Simulation summary

intermetallic Nb4Al (space group Fmmm, #69) by PBEsol -> volume 17.1 Å³ per atom
RuGe (ruthenium germanide) (space group P63/mmc, #194), started as wurtzite by CHGNet 0.3.0 (machine-learned potential) -> volume 19.0 Å³ per atom